Simulation summary

Ni2TaSi in I4/mmm by r2SCAN → density 10.78 g/cm³, energy above competing phases 274 meV/atom, cohesive energy 5.84 eV/atom, states at Fermi level 0.67 per eV per atom
MoNi2O5 in I41/amd, tetragonal by r2SCAN+U → density 4.78 g/cm³, energy above competing phases 137 meV/atom